First-principles data

gas-phase reaction TaCl5(NH2Me) → TaCl5 + MeNH2
functional: PBE0-D3(BJ)
Ta-L bond length in the reactant (L = leaving ligand, bound through N): 2.328 Å
total WMBO to the leaving ligand: 0.38
relaxed force constant of the breaking bond: 115 N/m
QTAIM charge of the leaving ligand in the reactant: 0.13 e
electronic bond dissociation energy without fragment relaxation: 174 kJ/mol

gas-phase reaction TaF5(py) → TaF5 + pyridine, py: pyridine
functional: PBE0-D3(BJ)
Ta-L bond length in the reactant (L = leaving ligand, bound through N): 2.300 Å
total WMBO to the leaving ligand: 0.37
relaxed force constant of the breaking bond: 131 N/m
QTAIM charge of the leaving ligand in the reactant: 0.14 e
electronic bond dissociation energy without fragment relaxation: 183 kJ/mol

the gas-phase reaction TaO(NEtMe)3 → TaO(NEtMe)2 + NEtMe
functional: PBE0-D3(BJ)
Ta-L bond length in the reactant (L = leaving ligand, bound through N): 1.987 Å
total WMBO to the leaving ligand: 0.95
relaxed force constant of the breaking bond: 349 N/m
QTAIM charge of the leaving ligand in the reactant: -0.53 e
electronic bond dissociation energy without fragment relaxation: 410 kJ/mol